1. monoclinic HfO2 in P21/c, interstitial Cu, charge 0, spin 1/2, about C1 symmetry, nucleus: Hf with 7 O at 2.05 to 2.24 Å, 4.83 Å from the atom with the most spin: hybrid DFT (HSE06) (remark: hardly checked against measurements for such a metal; this charge is never the stable one; the orbital term is left out, and may be large; the isotropic part lacks core polarization) ¹⁷⁷Hf principal hyperfine coupling constant (smallest in magnitude) 21.9 MHz, intermediate-magnitude principal value of the ¹⁷⁷Hf hyperfine tensor 23.5 MHz, hafnium-177 hyperfine interaction tensor eigenvalue farthest from zero 24.4 MHz